Pt4Rh3 [Immm] by MGGAC => density of states within about 0.2 eV of the Fermi level 1.676 states/eV per atom
Ge3Sn4 [P-3m1] by LDA => density of states within about 0.2 eV of the Fermi level 0.502 states/eV per atom